DFT results

According to r²SCAN, a neutral O vacancy (site 1 of 4) in CsLiH4SO5 (Cm) (24-atom cell, from the pure elements) (remark: doubtful: it includes the strain energy of another functional's geometry) has an E_f of 3.71 eV.